{"compound": "monoclinic ZrO₂", "system": "defect pair of N incorporated on the O sublattice and an O monovacancy, charge 0, spin 1/2, on the O site with 4 Zr at a mean 2.21 Å and the O site with 3 Zr at a mean 2.09 Å, about C1 symmetry, nucleus: Zr with 5 O at 2.06 to 2.29 Å and 1 N at 2.09 Å, 3.48 Å from the atom with the most spin", "method": "r2SCAN on HSE06 geometries", "remark": "hardly checked against measurements for such a metal; the orbital term is left out, and may be large; the isotropic part lacks core polarization; in a test radical the isotropic part was over 25% off the all-electron value", "⁹¹Zr dipolar hyperfine term T (A∥ = a_iso + 2T) [MHz]": -8.63}
{"compound": "ordered Hf₀.₅Zr₀.₅O₂", "space_group": "Pc, #7", "system": "H in an interstitial position, polar orthorhombic phase, Hf and Zr in alternate (001) planes, charge 0, spin 1/2, about C1 symmetry, nucleus: Zr with 7 O at 2.10 to 2.29 Å and 1 H at 2.56 Å, with the most spin", "method": "DD-PBE0 on HSE06 geometries", "remark": "hardly checked against measurements for such a metal; this charge is never the stable one; the orbital term is left out, and may be large; the isotropic part lacks core polarization", "⁹¹Zr dipolar hyperfine term T (A∥ = a_iso + 2T) [MHz]": -17.0}